{"formula": "amorphous HfO2 with 6.7 F per nm²", "case": "reaction Hf(CO)2* + 4 F* → Hf vacancy + HfF4(CO)2(g) at a top Hf atom (originally bonded to 5 F and 1 O), 1.19 nm² cell", "xc": "HSE06-D3(BJ)//r²SCAN+rVV10", "remark": "not checked against measurements; a state may be metastable; one patch of a glass that a learned potential made; the surface is metastable, as it has a lower form", "desorption energy of the volatile etch product [eV]": 3.66}
{"formula": "fluorinated α-Al2O3 (0001) surface with an F coverage of 15.3 nm⁻²", "case": "reaction Al(CH3)2* + F* → Al vacancy + AlF(CH3)2(g) at a top Al atom (originally bonded to 3 O and 3 F), cell area 1.37 nm²", "xc": "RPBE//r²SCAN+rVV10", "remark": "not checked against measurements", "desorption energy of the volatile etch product [eV]": -0.39}
{"formula": "(11-20) face of alpha-AlF3", "case": "reaction AlH3* → Al vacancy + AlH3(g) at a top Al atom (originally bonded to 5 F), cell area 1.39 nm²", "xc": "rev-vdW-DF2//r²SCAN+rVV10", "remark": "not checked against measurements; a state may be metastable", "desorption energy of the volatile etch product [eV]": 2.70}
{"formula": "(100) HfF4", "case": "reaction Hf(Me2amd)2* + 2 F* → Hf vacancy + HfF2(Me2amd)2(g) (Me2amd = N,N'-dimethylacetamidinate) at a top Hf atom (originally bonded to 6 F), cell area 1.52 nm²", "xc": "RPBE//r²SCAN+rVV10", "remark": "not checked against measurements; a state may be metastable", "desorption energy of the volatile etch product [eV]": -0.39}
{"formula": "HfF4 in the amorphous phase", "case": "reaction Hf(C2H5)3* + F* → Hf vacancy + HfF(C2H5)3(g) at a top Hf atom (originally bonded to 6 F), cell area 1.39 nm²", "xc": "rev-vdW-DF2//r²SCAN+rVV10", "remark": "not checked against measurements; one site of one small amorphous model", "desorption energy of the volatile etch product [eV]": 1.98}
{"formula": "In2O3(111) (bixbyite, Ia-3, fluorinated surface, 3.4 F/nm²)", "case": "reaction In(C2H5)2* + F* → In vacancy + InF(C2H5)2(g) at a top In atom (originally bonded to 3 O and 3 F), cell area 1.78 nm²", "xc": "rev-vdW-DF2//r²SCAN+rVV10", "remark": "not checked against measurements; a state may be metastable", "desorption energy of the volatile etch product [eV]": 2.06}
{"formula": "fluorinated wurtzite ZnO (10-10) surface with an F coverage of 11.9 nm⁻²", "case": "reaction Zn(CF3COO)* + F* → Zn vacancy + ZnF(CF3COO)(g) at a top Zn atom (originally bonded to 4 F and 1 O), cell area 1.34 nm²", "xc": "RPBE//r²SCAN+rVV10", "remark": "not checked against measurements; the surface is metastable, as it has a lower form", "desorption energy of the volatile etch product [eV]": 0.81}